DFT results

Task: estimate the HISS result for the fluorine-hydrogen pair (F<sub>O</sub>–H<sub>i</sub>) in monoclinic HfO<sub>2</sub> (3-coordinate O site, mean O–Hf bond length 2.08 Å, spin-only moments 1 μB (charge +1) and 0 μB (charge 0), charge 0 in a higher-lying local minimum) (remark: one charge is never the lowest (negative U); a lower electronic state was found; such barriers missed their lab check, and real ones can be far lower).
Answer: classical activation energy for electron capture at charge +1, from the CC diagram 0.05 eV and Marcus electron-capture barrier, q = +1 0.05 eV